DFT results

C12H10Cu3N36O2 (P-1, #2) was studied in r²SCAN+rVV10 shifted to the HSE06 gap, where its long-wavelength refractive index equals 1.84, its electronic part of the relative permittivity (εel) equals 3.40, its refractive index at 589 nm equals 1.89, its double refraction at long wavelengths equals 0.363, its birefringence Δn at 589 nm equals 0.388 and its V-number equals 26.
Within r²SCAN shifted to the HSE06 gap, Ir2 O6 Ra1 (P-31m, #162) is found to have a long-wavelength refractive index of 3.09, an electronic part of the relative permittivity (εel) of 9.56, a refractive index at 589 nm of 4.58, a double refraction at long wavelengths of 1.218, a birefringence Δn at 589 nm of 3.060 and a direct optical absorption onset E_onset at 1 μm⁻¹ of 1.80 eV.